DFT results

Q: What does r2SCAN+rVV10 give for a shorted capacitor of wurtzite Al0.86Sc0.14N (0001) between Mo-ended MoN(0001) electrodes (8 cation planes thick, ordered alloy with zigzag chains of the rarer cation, NiAs-type MoN strained to fit the film, abrupt single-domain model, planes counted from the interface that the polarization points away from) (remark: not checked against measurements)?
A: The out-of-plane polar cation-anion offset in cation plane 1 is 0.58 Å, the out-of-plane polar cation-anion offset in cation plane 2 is 0.56 Å, the out-of-plane polar cation-anion offset in cation plane 3 is 0.57 Å, the out-of-plane polar cation-anion offset in cation plane 4 is 0.57 Å, the out-of-plane polar cation-anion offset in cation plane 5 is 0.57 Å and the out-of-plane polar cation-anion offset in cation plane 6 is 0.57 Å.

Task: estimate the HSE06 result for the gallium–sulfur complex (Ga<sub>Al</sub>–S<sub>N</sub>) in 2H-AlN (in its lowest form at each charge) (remark: not checked against measurements).
Answer: lowest principal value of the elastic dipole (positive if it expands the crystal) (charge -1, Fermi level at the valence band top) 23.7 eV, middle principal value of the elastic dipole (positive if it expands the crystal) (charge -1, Fermi level at the valence band top) 27.9 eV and highest principal value of the elastic dipole (positive if it expands the crystal) (charge -1, Fermi level at the valence band top) 28.2 eV

Task: estimate the r2SCAN result for the calcium–phosphorus complex (Ca<sub>Ga</sub>–P<sub>N</sub>) in wurtzite GaN (net spin 0 μB at charge +3 and 1 μB at charge +2, in a metastable form at charge +2) (remark: it has rearranged away from the named sites; one charge is never the lowest (negative U); the same atoms are lower as another defect; this method missed its lab check).
Answer: transition level above valence band (+3/+2) 0.01 eV and transition level below conduction band (+3/+2) 2.35 eV

Q: What does PW6B95-D3(BJ)//ωB97X-D3(BJ) give for an intermediate in the gas-phase formation of WOClF<sub>3</sub> and TiCl<sub>3</sub>F from WOF<sub>4</sub> and TiCl<sub>4</sub> via ligand exchange (singlet, with both the old and the new bonds) (remark: not checked against measurements)?
A: The enthalpy at 298 K relative to the separated reactants is -27.9 kJ/mol.

Q: What does HSE06 ΔSCF give for a Si atom (bonded to 3 Si at 2.31 to 2.33 Å and 1 Sb at 2.54 Å; bonded to the added Sb; 2.1 Å into the Si from the Si/SiO2 interface at the channel's upper face) at a Si dangling bond (backed by two Si and one O) with Sb in place of the Si (charge 0; 0.3 Å into the Si from the Si/SiO2 interface at the channel's upper face) in a stack of HfO<sub>2</sub>/SiO<sub>2</sub> gate stack on Si(001) (remark: atoms' shifts narrowly missed their lab check; one small model of the interface; the frozen core made Si's shifts 12% too large in test molecules)?
A: The core-level Si 2p binding-energy shift (relative to the mean line inside the Si without the defect) is -0.34 eV.

Task: estimate the r2SCAN result for an O atom (bonded to 1 Ga and 2 Zn; 3.94 Å from the defect) at an O vacancy holding one H (charge -1; as H on metal; the missing O was bonded to 4 Zn; nearest metals Zn at 1.6 Å, Zn at 1.8 Å, Zn at 1.8 Å, Zn at 2.5 Å and Zn at 3.4 Å) in non-crystalline Ga-Zn oxide of metal composition Ga:Zn = 1:5 (remark: such values missed their lab check; a learned potential made the glass; metals trap two of the electrons, and in HSE06 such forms are almost never as stable as charge +1).
Answer: quadrupole coupling C_Q of ¹⁷O -4.74 MHz and field-gradient asymmetry η 0.77

Q: What does r2SCAN give for the gallium–nitrogen complex (Ga<sub>In</sub>–N<sub>O</sub>) in bixbyite In<sub>2</sub>O<sub>3</sub> (charge +1, on the In site with 6 O at 2.13 to 2.23 Å)?
A: The Bader charge of O (one atom 1.8 Å from the defect's centre) is -0.93 e, the Bader charge of O (one atom 2.4 Å from the defect's centre) is -1.29 e, the Bader charge of O (mean over 2 atoms 2.5 Å from the defect's centre) is -1.29 e, the Bader charge of O (one atom 2.7 Å from the defect's centre) is -1.28 e, the Bader charge of In (one atom 3.0 Å from the defect's centre) is 1.88 e and the Bader charge of In (mean over 2 atoms 3.1 Å from the defect's centre) is 1.89 e.

Q: What does r2SCAN+rVV10//rev-vdW-DF2 give for H adsorbed on the Si-terminated (112) surface of tetragonal MoSi<sub>2</sub> with 6.5 preadsorbed I atoms per nm² (1.24 nm² cell) (remark: the same calculation in rev-vdW-DF2 missed its lab check on clean surfaces; the surface itself rearranges; the layer rearranges into a lower form than its reference)?
A: The formation energy (against H2(g)) is -0.15 eV and the change in adsorption energy from the clean surface (positive if weaker) is 0.48 eV.